DFT results

| formula | space group | system | method | result |
|---|---|---|---|---|
| ordered PtGe0.5Si0.5 | No. 26 | - | HSE12 | near-Fermi-level density of states (DOS, window half-width ≈ 0.4 eV) 0.190 states/eV per atom |
| TaIrCu4 | No. 216 | Zn_Cu defect, 1/16 substitution | r2SCAN | length of lattice vector a 6.723 Å; average distance from the impurity site to the 6 nearest atoms 2.382 Å; lattice volume change on a per-atom basis 0.521 % |
| CrAlSe3 | No. 11 | - | rVV10 | frequency of the lowest Γ-point optical mode (negative values denote imaginary frequencies) 38.54 1/cm |
| AuGeTe4 | - | (100)-oriented film, slab thickness of about 10 Å, surface indexed in the ordered cell | LDA | near-Fermi-level density of states (DOS, window half-width ≈ 0.2 eV) 0.614 states/eV per atom |